First-principles data

When gaseous SnI (name: tin monoiodide) is calculated with ωB97X-D3(BJ), the zero-point vibrational energy (ZPVE) is 0.014 eV and the ωe is 218 cm⁻¹.
When the gas-phase dissociation BMe2Cl → BMe2 + Cl is calculated with PBE0-D3(BJ)//ωB97X-D3(BJ) (remark: not checked against measurements), the bond dissociation energy D_0 is 5.28 eV.
When an O atom (bonded to 4 In at 2.13 to 2.29 Å) in non-crystalline In-Zn oxide of metal composition In:Zn = 5:1 (defect-free, quenched sample 2) is calculated with HSE06 on r2SCAN geometries (remark: such values missed their lab check; a learned potential made the glass; the sign means little, as η is near 1), the C_Q(¹⁷O) is 1.58 MHz.
We ran DFT (r2SCAN) on ruthenium metal (P6_3/mmc) (in tension along [10-10], other stresses relaxed) and found that its min. Ru-Ru distance at max. stress (neighbors defined at zero strain) is 2.61 Å and its d_max(Ru–Ru) at peak stress over the neighbour pairs of the undeformed lattice is 3.00 Å.
When bis(cyclopentadienyl)dimethylhafnium adsorbed on a full inhibitor layer of acetic acid (bound by AcOH + OH* → C2H3O2* + H2O; 6.7 per nm²) on amorphous HfO2 with 6.7 OH per nm² (1.19 nm² cell) is calculated with transition-state theory on r2SCAN+rVV10 (remark: not checked against measurements; one patch of a glass that a learned potential made; with estimated vibrations), the Arrhenius desorption activation energy of the intact molecule at 250 °C is 0.70 eV, the log10 A (s⁻¹), molecular desorption, 250 °C is 17.8, the log10 of the rate constant for non-dissociative desorption in s⁻¹ at 150 °C is 9.4, the log10 of the rate constant for non-dissociative desorption in s⁻¹ at 250 °C is 11.0 and the log10 of the rate constant for non-dissociative desorption in s⁻¹ at 350 °C is 12.1.
When an ordered monolayer of the phosphonic acid C12H27O3P (R-PO(OH)2 → RPO3H* + H*, R = dodecyl, H* on a surface anion) on bare wurtzite ZnO(10-10) is calculated with r2SCAN+rVV10 on rev-vdW-DF2 geometries (remark: this kind of calculation missed its lab check; at one density or more, a proton has passed between the heads, so the equation gives their average form; at one density or more, protons moved, so the layer isn't quite the equation's product), the molecular areal density of lowest energy per molecule (candidates 2.39, 2.98 and 3.98) is 2.39 molecules/nm².
When gaseous GaH3(OH2) (name: aquatrihydridogallium) is calculated with ωB97M-V//ωB97X-D3(BJ), the cation energy change on optimisation from the neutral molecule's geometry is -1.09 eV.
We ran r2SCAN+rVV10 on the reaction SiMe3(NMe2) → SiMe3* + NMe2* (dissociative adsorption) on clean (001) facet of monoclinic WO3 (1.08 nm² cell) (remark: this method missed its lab check on barriers; a structure isn't fully relaxed; the path was followed in a higher electronic state) and found that its activation energy of the reverse reaction is 1.61 eV.